{"formula": "LiEuO2", "sg": "Pnma, #62", "case": "at 300 K", "xc": "r2SCAN", "cutoff frequency for 50% of the phonon heat transport [1/cm]": 50, "cutoff frequency for 90% of the phonon heat transport [1/cm]": 151}
{"formula": "Cu2NiMn3O8", "sg": "R-3m, #166", "xc": "r2SCAN+U", "Cu c-axis RMS displacement at 298 K [Å]": 0.085, "u_rms,⊥c(Cu, 298 K) [Å]": 0.086, "Ni c-axis RMS displacement at 298 K [Å]": 0.060, "u_rms,⊥c(Ni, 298 K) [Å]": 0.072, "Mn c-axis RMS displacement at 298 K [Å]": 0.064, "u_rms,⊥c(Mn, 298 K) [Å]": 0.061}
{"formula": "MgSnVF6", "sg": "P-31c, #163", "xc": "r2SCAN+U and HSE06", "wavenumber of the highest-lying longitudinal polar phonon [1/cm]": 531}
{"formula": "Cu2GaAlSe2S2", "sg": "C2, #5", "xc": "r2SCAN", "frequency of the strongest IR mode [1/cm]": 417, "highest infrared intensity among the vibrational modes [km/mol]": 438, "total IR intensity [km/mol]": 1989, "wavenumber of the highest-lying longitudinal polar phonon [1/cm]": 441}